Simulation summary

Q: What does RPBE give for the (3-2-12) surface of MgSc6N7 in R-3 (slab: large)?
A: The adsorption energy of H by RPBE is -1.54 eV, the adsorption energy of Cl by RPBE is -0.13 eV and the adsorption energy of H less that of Cl by RPBE is -1.40 eV.

Task: estimate the r²SCAN result for Be2 Ga1 N4 P1 in Pc.
Answer: density 4.21 g/cm³, energy above competing phases 17 meV/atom and cohesive energy 5.16 eV/atom

Task: estimate the r²SCAN result for BaSrMgMoO6 in F-43m.
Answer: volume 12.8 Å³ per atom

Task: estimate the r²SCAN result for Nd2 Os3 Si9 Sr1 in Fmm2.
Answer: shear modulus 60 GPa and Young's modulus 155 GPa

Q: What does DD-r²SCANH with spin-orbit coupling give for Ag1 Cu2 P1 S4 in Pmn2<sub>1</sub>?
A: The excess of the least direct gap over the band gap by DD-r2SCANH is 0.15 eV.

Q: What does HSE give for O1 Sn2 Sr6 in P2<sub>1</sub>/c?
A: The theoretical band gap is 0.47 eV.

Q: What does r²SCAN give for ZnIr2S4 in C2/m?
A: The density is 7.93 g/cm³, the energy above competing phases is 173 meV/atom and the cohesive energy is 4.40 eV/atom.

Task: estimate the HSE result for wurtzite-derived BeSiN<sub>2</sub>.
Answer: theoretical least direct gap 6.66 eV

Q: What does r²SCAN+rVV10 give for Be1 Bi2 O9 Ta1 V1(010) in Cm?
A: The semilocal ionisation energy is 9.44 eV and the semilocal electron affinity is 7.90 eV.

Q: What does HSE give for Be2 Cu1 Ga1 Te4 in I-4?
A: The net moment is 0.00 μB per atom.

Q: What does HSE give for S3 Se1 Sn1 Sr3 in Pmn2<sub>1</sub>?
A: The theoretical least direct gap is 0.82 eV and the theoretical band gap with spin-orbit coupling is 0.77 eV.

Q: What does r²SCAN+U give for In1 Mn2 O6 Sb1 in P-1?
A: The energy above competing phases is -17 meV/atom.

Q: What does GGA-PBEsol give for B2 CoGa?
A: The density is 9.33 g/cm³, the energy above competing phases is -13 meV/atom and the states at Fermi level is 0.61 per eV per atom.

Task: estimate the r²SCAN result for CsCl-type LuRh(110).
Answer: work function 3.84 eV

Q: What does r²SCAN give for Ge7 Hf16 O64 Ru1 Zr8 in P-42m?
A: The energy of formation is -3.25 eV per atom.

Task: estimate the r²SCAN result for ScAs in P63/mmc.
Answer: bulk modulus 92 GPa